Compound	Symmetry	System	Functional	Result	expt.
tetragonal silver aluminum selenide (AgAlSe2)	P-4m2, No. 115	-0.75% biaxial strain in the (001) plane	WC	calculated smallest direct gap 0.694 eV	unstrained AgAlSe2 (chalcopyrite, I-42d): band gap 2.55 eV
CdGa2Se4	P-42m	on the lattice of ZnGa2Se4	evGW0@r2SCAN	calculated smallest direct gap 2.521 eV	unstrained CdGa2Se4 (I-4): smallest direct gap 2.41 eV (direct, optical absorption)
rhombohedral Mg3AlGaSe6	R3m, No. 160	+1.5% uniaxial strain along [1-100]	HISS+SOC	calculated smallest direct gap 0.725 eV	-
monoclinic Mg2ZnO3	Cc, No. 9	+1.2% biaxial strain in the (001) plane	DD-r2SCANH	calculated smallest direct gap 5.659 eV	-
Rb2TlPO4	Imm2	-	evGW@r2SCAN	calculated smallest direct gap 6.553 eV	-
trigonal CsZnBiF6	P312, No. 149	-1.5% biaxial strain in the (10-10) plane	evGW0@PBEsol	calculated smallest direct gap 8.068 eV	-
Zn2Ga2O5	R3m	+3% biaxial strain in the (10-10) plane	HSE	calculated smallest direct gap 2.725 eV; energy relative to the unstrained cell 14.12 meV/atom; mean in-plane stress, positive in tension 6.835 GPa	-
YAlO3	Pnma	at 6 GPa	optB86b-vdW	calculated smallest direct gap 5.680 eV	-